DFT results

## wurtzite aluminum nitride, beryllium–lithium complex (Be_Al–Li_Al), charge -1, spin 1, about C1 symmetry, nucleus: N with 3 Al at 1.89 to 1.90 Å and 1 Li at 2.30 Å, 3.44 Å from the atom with the most spin
HSE06 results
¹⁴N isotropic hyperfine coupling constant: 10.6 MHz
nitrogen-14 anisotropic hyperfine parameter (A∥ − a)/2: 17.0 MHz
¹⁴N nuclear quadrupole coupling constant: 5.36 MHz
nuclear quadrupole coupling asymmetry η: 0.02
site spin magnetisation (Voronoi-cell integration): 0.731 electrons
s-projected spin magnetization within the atom's PAW sphere: 0.017 electrons

## hexagonal boron nitride, boron–vacancy complex (B_N–V_N), at the measured lattice, charge 0, spin 1/2, about Cs symmetry, nucleus: N with 3 B at 1.39 to 1.44 Å, 2.51 Å from the atom with the most spin
HSE06 results
¹⁴N isotropic hyperfine coupling constant: 0.76 MHz
nitrogen-14 anisotropic hyperfine parameter (A∥ − a)/2: 2.07 MHz
¹⁴N nuclear quadrupole coupling constant: -0.99 MHz
nuclear quadrupole coupling asymmetry η: 0.17
site spin magnetisation (Voronoi-cell integration): 0.037 electrons
s-projected spin magnetization within the atom's PAW sphere: 0.001 electrons

## wurtzite GaN (P63mc), Mn on Ga's site next to Sn on Ga's site, charge +1, spin 2, about C1 symmetry, nucleus: N with 2 Ga at 1.94 to 1.95 Å, 1 Sn at 2.02 Å and 1 Mn at 2.06 Å, 2.06 Å from the atom with the most spin
PBEsol on HSE06 geometries results
¹⁴N isotropic hyperfine coupling constant: 5.39 MHz
nitrogen-14 anisotropic hyperfine parameter (A∥ − a)/2: 0.82 MHz
¹⁴N nuclear quadrupole coupling constant: -1.41 MHz
site spin magnetisation (Voronoi-cell integration): 0.103 electrons

## β-silicon nitride (P6_3/m), rhodium atom occupying a silicon lattice site (Rh_Si), charge -2, spin 3/2, about Cs symmetry, nucleus: N with 3 Si at 1.71 to 1.74 Å, 4.53 Å from the atom with the most spin
DD-PBE0 on HSE06 geometries results
¹⁴N isotropic hyperfine coupling constant: 1.24 MHz
nitrogen-14 anisotropic hyperfine parameter (A∥ − a)/2: 0.22 MHz
¹⁴N nuclear quadrupole coupling constant: -2.36 MHz
site spin magnetisation (Voronoi-cell integration): 0.012 electrons

## monoclinic HfO2 (P21/c), N on O's site next to Nb on Hf's site, charge -1, spin 1/2, on the O site with 4 Hf at a mean 2.20 Å, about C1 symmetry, nucleus: N with 1 Nb at 2.12 Å and 3 Hf at 2.12 to 2.17 Å, part of the defect, 2.12 Å from the atom with the most spin
r2SCAN on HSE06 geometries results
remark: in a test radical the isotropic part was over 25% off the all-electron value
¹⁴N isotropic hyperfine coupling constant: -0.65 MHz
nitrogen-14 anisotropic hyperfine parameter (A∥ − a)/2: 1.34 MHz